Computed values

Calculations on YbCs2Br3Cl (space group Immm, orthorhombic) with DFT-PBEsol yield a mean atomic volume of 37 Å3/atom. With N12-SX, we obtain for a (11-20)-oriented surface of AlInSc (space group P-6m2, hexagonal) (9.3 Å thick) (remark: doubtful: it includes the strain energy of another functional's geometry) a γ_surf of 1.1 J/m^2. Calculations on a (010)-oriented surface of SnPt2SrAs (space group P2_1/m, monoclinic) (4.5 Å thick) with DFT-PBEsol yield a calculated energy band gap of 0.0 eV. Calculations on TaHoBa2O6 (space group I4/m, tetragonal) with DFT-HSE06 yield a calculated HOMO-LUMO energy gap ΔEHL of 5.142 eV and a largest local magnetic moment (spin contribution) of 3.927 μ_B. Calculations on CuAuLa2 (space group Pmn2_1, orthorhombic) with DFT-HSE06 yield a density of electronic states g(E) within roughly 0.2 eV on either side of the Fermi level of 0.493 states/eV per atom. Calculations on neutral antisite phosphorus on the arsenic sublattice (site 4 of 4) in Ga6InP3As4 (space group P1, triclinic) (28-atom supercell) with HISS yield a calculated maximum gap around the Fermi energy of 1.985 eV and a calculated HOMO-LUMO energy gap ΔEHL of 1.985 eV. With DFT-r2SCAN, we obtain for indium replacing germanium in CaB2GeO6 (space group R-3, rhombohedral) (1 of 4 replaced) a substitution energy E_sub of 2.5 eV. Calculations on a neutral gallium vacancy defect (site 3 of 3) in Ga8RhSc2 (space group Cmmm, orthorhombic) (33-atom supercell) with r2SCAN-L yield a density of electronic states g(E) within roughly 0.4 eV on either side of the Fermi level of 0.356 states/eV per atom.